Simulation summary

| Compound | System | Method | Remark | Portion of the band attributable to the stated motion [%] |
|---|---|---|---|---|
| α-cristobalite SiO2(101) with a single-silanol density of 4.9 nm⁻² | band of the Hf-O stretch of OH bonded to Hf and O (mixed with the skeletal bend at O bonded to Hf and O; one mode per cell) at the reacting site after the step O-HfCl3* + H2O2 → O-HfCl2(OOH)* + HCl (earlier: HfCl4 binds at O-H and loses Cl as HCl), 1.6 nm² cell | r2SCAN+rVV10 | the product may have lower forms; less sure, as it couples to atoms that were held | 47 |